## GdAsO$_3$ (P6$_3$/mmc)
HSE06 results
atomic volume: 14 Å³/atom

## MgZnSnSb2Te (P3m1)
r2SCAN+rVV10 results
atomic volume: 32 Å³/atom

## LiFe2SbO6 (Cmc21)
r2SCAN+U results
atomic volume: 11 Å³/atom

## cubic BiGaO$_3$
r2SCAN results
atomic volume: 11 Å³/atom